r2SCAN with semicore states run on a-In-Zn-O (cation ratio In:Zn = 1:3), In atom (bonded to 5 O at 2.10 to 2.20 Å), quenched sample no. 1, free of defects (remark: such values missed their lab check, which had only other elements; a learned potential made the glass; the sign means little, as η is near 1) finished: C_Q(¹¹⁵In) = 240 MHz
r2SCAN+rVV10 run on octafluorocyclobutane adsorbed on Si(100)-(2×1), with one H on each dimer atom, adsorbed as the whole molecule, 0.85 per square nanometre finished: shortest nonbonded C···H distance between adsorbate C and surface H = 2.73 Å
DFT (r2SCAN) run on polar Pca2₁ phase of HfO2 with 3.12 cat.% Sc and H on 1.56% of anion sites, unstressed, disorder represented by a single Hf31ScO63H quasirandom cell (remark: not checked against measurements) finished: calculated bandgap (counting any defect levels) = 4.80 eV
ωB97M-V/SMD//B3LYP-D4 with 12 explicit outer waters run on aqueous [Ru(SO4)(H2O)5], octahedral, singlet, ligand bound by 1 sulfuryl O; ligand, in any protonation state: sulfate finished: sum of IAO charges on the outer-shell water molecules = 0.15 e
rev-vdW-DF2//r2SCAN+rVV10 run on H-terminated 4H-SiC(000-1), reaction CH3(g) + H* → CH4(g) (abstraction by a radical) at a surface C atom, slab model with a 0.98 nm² lateral cell (remark: not checked against measurements) finished: E_ads before reaction (negative = bound) = -0.12 eV, reaction energy ΔE, separated reactants → separated products = -0.37 eV, ΔE_rxn from the separated reactants to the adsorbed products, prior to desorption = -0.51 eV, desorption energy of the gaseous product = 0.14 eV
DFT (r2SCAN) run on amorphous In-Ga-Zn oxide (In:Ga:Zn = 1:1:4), Zn atom (bonded to 4 O; 2.86 Å from the defect) at an O vacancy holding one H (charge -1; as H on metal; the missing O was bonded to 4 Zn; nearest metals Zn at 1.5 Å, Zn at 1.7 Å, In at 2.1 Å, Zn at 2.7 Å and Zn at 3.3 Å) (remark: such values missed their lab check; a learned potential made the glass; it may ionize in a larger cell; metals trap two of the electrons, and in HSE06 such forms are almost never as stable as charge +1; the sign means little, as η is near 1) finished: ⁶⁷Zn quadrupole coupling C_Q (eQV_zz/h) = 23.8 MHz, EFG tensor asymmetry = 0.93
scalar-relativistic r2SCAN run on Pd–Au pair (neutral atoms, isolated), vs. Ecm, classical scattering on the repulsive part of V(r), lowest state found (remark: not checked against measurements) finished: σm at 100 eV = 5.43 Å², σm at 300 eV = 3.57 Å², σm at 1000 eV = 2.08 Å², σm at 3000 eV = 1.18 Å²
DFT-PBEsol run on LuB2C2 (space group P4/mbm), at the r2SCAN equilibrium geometry finished: average Fermi velocity = 8.49 ×10⁵ m/s
rev-vdW-DF2 run on the reaction MoCl5* + B* → MoCl4* + BCl* on Mo(110) (remark: this method puts whole depositions too far uphill) finished: reaction energy E_rxn, non-interacting separate adsorbates = -0.64 eV
CCSD(T) with measured sublimation enthalpies and rev-vdW-DF2's formation energy of the solid run on the reaction Pt(PF3)4(g) + 1/3 Si3H8(g) → PtSi(s) + 4 PF3(g) + 4/3 H2(g) finished: reaction enthalpy ΔH at T = 298 K = 0.01 eV
PBE0-D3(BJ)//ωB97X-D3(BJ) run on gas-phase dissociation SiCl(NMe2)2 → Si(NMe2)2 + Cl (remark: not checked against measurements) finished: bond dissociation energy at 0 K = 3.05 eV
RPBE//rev-vdW-DF2 run on the reaction C2H2* + O* → CHC* + OH* on Ru(0001) (remark: not checked against measurements) finished: reaction energy E_rxn, non-interacting separate adsorbates = 0.66 eV
ωB97M(2)//PBE0-D3(BJ) run on gas-phase reaction BMe2(NHtBu) → BMe2(NH2) + Me2C=CH2 (remark: not checked against measurements) finished: single-step barrier height in enthalpy at 298 K = 339.6 kJ mol⁻¹
PBEsol on HSE06 geometries run on rutile GeO2 (space group P42/mnm), Al on Ge's site, charge 0, spin 1/2, about Cs symmetry, nucleus: O with 2 Ge at 1.85 to 1.87 Å and 1 Al at 1.91 Å, 2.66 Å from the atom with the most spin, mean of 2 alike finished: Fermi contact hyperfine coupling a_iso of ¹⁷O = -2.69 MHz, A_dip(¹⁷O) (A∥ = A_iso + 2A_dip) = -7.18 MHz, ¹⁷O NQCC = 6.10 MHz, Voronoi spin population of the atom = 0.044 electrons
r2SCAN ΔSCF on r2SCAN+rVV10 geometries run on OH-terminated amorphous InGaZnO4 (6.9 OH nm⁻²), surface O atom (bonded to H and Ga, and to Mo of the adsorbate; 0.4 Å below the adsorbate-free surface's top heavy atom) beside the adsorbed product of the step O-H* + MoO2Cl2 → O-MoO2Cl* + HCl, θ = 0.86 nm⁻² (remark: its lab check passed, but had no case like this; one small patch, and a learned potential made the glass; the surface is metastable, as it has a lower form; the product may have lower forms) finished: O 1s BE (vs. E_vac of the adsorbate-free surface, one-point calibration to experiment) = 537.14 eV, O 1s binding energy shift relative to the substrate peak = 2.60 eV, initial-state contribution to the O 1s core-level shift relative to the substrate peak = 1.23 eV, screening component of the substrate-referenced oxygen 1s binding-energy shift = 1.37 eV
r2SCAN+rVV10 run on amorphous SiO2 surface with Si-CH3 species at an areal density of 4.1 nm⁻², Cl atom (bonded to Hf; Cl-Hf 2.32 Å; one of 2 alike) of intact adsorbed HfCl4, θ = 0.69 nm⁻² (remark: one small patch, and a learned potential made the glass; at best metastable, as a reacted form is lower) finished: Δz above the uppermost heavy atom of the adsorbate-free surface = 1.9 Å
DFT-PBEsol run on GaN(0001), with NH2 on three in four of the top Ga atoms and NH3 on the rest, band of the less bonded N-H stretch of hydrogen-bonded NH2 bonded to Ga (3 modes per cell), 1.0 nm² cell (remark: not checked against measurements; the slab has an unscreened polarization field; rough, from few k-points) finished: IR intensity per cell summed over both in-plane directions = 210 km/mol
rev-vdW-DF2 run on CHCOH adsorbed on Ir(211) (remark: this method missed its lab check) finished: adsorption energy E_ads (negative = bound) = -4.09 eV, E_f [CH4(g)/H2O(g)/H2(g) reference] = 1.41 eV
transition-state theory on r2SCAN+rVV10 run on clean Cu(111) surface, reaction [C4H9S]* + Hf(NMe2)4 → NMe2* + [C4H9S]Hf(NMe2)3* (Hf(NMe2)4 = tetrakis(dimethylamido)hafnium) at a full inhibitor layer of diethyl sulfide (bound by Et2S → C4H9S* + ½ H2; 2.7 per nm²), in-plane cell area 1.48 nm², pressure of the gas 10 Pa (remark: not checked against measurements; the product can fall back, so it assumes a further step that takes 1 s; with estimated vibrations) finished: log10(r_net / s⁻¹) per site at 150 °C, competing reactions neglected = -27.7, log10(r_net / s⁻¹) per site at 250 °C, competing reactions neglected = -26.0, log10(r_net / s⁻¹) per site at 350 °C, competing reactions neglected = -24.8
DFT-PBEsol run on Ba-doped polar orthorhombic HfO2 (Pca2₁) with Ba on 3.12% of cation sites and charge-compensating vacancies on 1.56% of O sites, (111) film, -2% biaxial strain, Hf31BaO63 SQS cell, single domain, axis 1 = long axis, axis 3 ∥ P (fluorite reference) (remark: not checked against measurements) finished: piezoelectric coefficient e33 = -1.84 C m⁻², piezoelectric coefficient e31 = -1.26 C m⁻², piezoelectric coefficient e32 = -1.74 C m⁻², piezoelectric coefficient e15 = -0.15 C m⁻², piezoelectric coefficient e24 = 0.65 C m⁻²
DFT (r2SCAN) run on a-Ga-Zn-O (cation ratio Ga:Zn = 1:2), 24 Ga atoms, quenched sample no. 2, free of defects (remark: such values missed their lab check; a learned potential made the glass) finished: ⁷¹Ga C_Q magnitude averaged over all sites = 16.8 MHz, average absolute nuclear quadrupole coupling constant (C_Q) of ⁷¹Ga for the 22 sites with 4-fold oxygen coordination = 16.6 MHz
CCSD(T)//ωB97X-D3(BJ) run on dissociative attachment of a free electron to GaOCl (gas phase, products GaO⁻ and Cl) (remark: not checked against measurements) finished: thermochemical reaction threshold ΔE(0 K) = 1.09 eV
r2SCAN+rVV10 run on fluorinated (-111) facet of m-ZrO2 carrying 18.0 F per square nanometre, ligand transfer F* + Hhfac → hfac* + HF, which hands hfac to a top Zr atom (originally bonded to 5 F and 3 O), periodic surface cell, 1.33 nm² in area (remark: not checked against measurements; includes a rearrangement after desorption; the starting site has a lower form; the surface is metastable, as it has a lower form) finished: product desorption energy = -0.48 eV
PW6B95-D3(BJ)//ωB97X-D3(BJ) run on gas-phase reaction Mo(cyclo[CH2CHCHCHCHCHCH])(CO)2 + SiH(OSiH3)3 → MoH(cyclo[CH2CHCHCHCHCHCH])(Si(OSiH3)3)(CO)2, second reactant: a molecular model of a hydride; surface modeled: silica (remark: not checked against measurements; the bond is only partly broken in the product) finished: enthalpy of reaction at 298 K = -125.2 kJ mol⁻¹